the reaction PhEt* + O* → cyclo[C(CHCH3)CHCHCHCHCH]* + OH* on Ru(0001), PhEt: ethylbenzene / optB88-vdW//rev-vdW-DF2 (remark: the same calculation in rev-vdW-DF2 missed its lab check; a lower path, on which other bonds change too, may exist) / E_TS − E_IS, with the reactants adsorbed separately as the initial state 1.41 eV
TaCl5* + Si* → TaCl4* + SiCl* on Si-terminated TaSi2(10-12) / rev-vdW-DF2 (remark: this method missed its lab check; the barrier may be far too high, as the path may not begin at the reactant's lowest pose) / E_TS − E_IS, with the reactants adsorbed separately as the initial state 0.96 eV
reaction Rh(acac)* + O* → Rh(CH3C(O)CHC(CH2)O)* + OH* on Rh(211), acac: acetylacetonate / r2SCAN+rVV10//rev-vdW-DF2 (remark: the same calculation in rev-vdW-DF2 missed its lab check; the slab's lower magnetic state isn't used) / E_TS − E_IS, with the reactants adsorbed separately as the initial state 1.02 eV
acac(ads) + HCOOH(ads) → Hacac(ads) + HCOO(ads) on Mo(321), Hacac: acetylacetone (enol), acac: acetylacetonate / r2SCAN+rVV10//rev-vdW-DF2 (remark: the same calculation in rev-vdW-DF2 missed its lab check; the barrier may be too low, as DFT didn't follow the whole path) / E_TS − E_IS, with the reactants adsorbed separately as the initial state 1.02 eV